| Formula | Space group | Theory | Real relative permittivity (n² − k²) at 633 nm | Absorptive part ε_2 of the complex permittivity for 633 nm light |
|---|---|---|---|---|
| Ru2EuSi2 | I4/mmm | DFT (r2SCAN) | 3.9 | 15 |
| Au4MgCa | C2/m | DFT (r2SCAN) | -8.0 | 19 |
| cubic BaPbO3 | Pm-3m | DFT (r2SCAN) | 4.5 | 1.9 |
| Ga3Au3Ca | P21/m | DFT (r2SCAN) | -16 | 17 |